Ca2La4Ni3N6 (I4mm) by r2SCAN -> heat of formation -1.11 eV per atom
TlGeSe3 (Cc) by r2SCAN -> heat of formation -0.34 eV per atom
Au₂Co₂O₅ (Cm) by r2SCAN+U -> heat of formation -0.57 eV per atom
MgAlSb (Cm) by r2SCAN+rVV10 -> heat of formation -0.27 eV per atom
In2V2Te5 (R-3m) by r2SCAN+rVV10 -> heat of formation -0.49 eV per atom
F₂SeV (P2₁) by r2SCAN+U+rVV10 -> heat of formation -2.23 eV per atom
K₂Mg₃O₄ (Ibam) by r2SCAN+U -> heat of formation -2.33 eV per atom
BaCO₃ (Cmcm) by r2SCAN -> heat of formation -2.37 eV per atom [expt.: BaCO3 (witherite, Pnma): formation enthalpy -1216.3 kJ/mol (298 K)]
B₂Cu₃Si₃ (P-1) by r2SCAN -> heat of formation 0.06 eV per atom
Cu₂O₅V (P-1) by r2SCAN -> heat of formation -1.47 eV per atom
Sc2ZrTc (Cmcm) by r2SCAN -> heat of formation -0.17 eV per atom
InTiN2 (P4/nmm) by r2SCAN -> heat of formation -0.70 eV per atom
Ca₂CoPd₂Si (C2/m) by PBEsol -> heat of formation -0.59 eV per atom
Si3BN5 (P-3) by r2SCAN -> heat of formation -1.25 eV per atom
Ge₃Sb₄ (R-3m) by r2SCAN+rVV10 -> heat of formation 0.04 eV per atom
MnTe2 (Pnnm) by r2SCAN -> heat of formation -0.38 eV per atom [expt.: MnTe2 (Pa-3): formation enthalpy -30 kcal/mol (298 K)]
ZrTiVO6 (C2) by r2SCAN+U -> heat of formation -3.15 eV per atom
Mg2Zn2NiO5 (R-3m) by HSE06 -> heat of formation -1.98 eV per atom
NbMoZn4 (P63mc) by r2SCAN -> heat of formation -0.17 eV per atom
MgSe₆Y₂Zr (P2/c), non-spin-polarized by r2SCAN+rVV10 -> heat of formation -1.83 eV per atom
Ga₃LaO₆ (C2/c) by r2SCAN -> heat of formation -2.51 eV per atom
F₆GePt (Fm-3m) by r2SCAN -> heat of formation -1.92 eV per atom
zinc-blende SiSn by r2SCAN -> heat of formation 0.15 eV per atom
TiCrSi2 (Cmce) by r2SCAN -> heat of formation -0.49 eV per atom